Simulation summary

## ZnTe (R-3m), sheet, 1 layer
mTASK results
ionization potential: 5.25 eV
measured: ZnTe (cubic): ionisation energy 5.76 eV (298 K, photoelectric threshold)

## orthorhombic cuprous oxide (Cu2O) (No. 63)
HSE06 results
calculated smallest direct gap: 2.505 eV
measured: Cu2O (Pn-3m): band gap 2.0 eV (0 K)

## orthorhombic Si6CGe5 (No. 21), v_Si (q = 0) (next to 4 Ge), 24-atom supercell, referenced to the pure elements
PBEsol results
remark: doubtful
defect formation energy: 2.03 eV

## orthorhombic Cr5Fe3 (No. 65), (010)-oriented surface, 5.9 Å thick
r2SCAN+rVV10 results
remark: doubtful
net moment: 1.21 μB per atom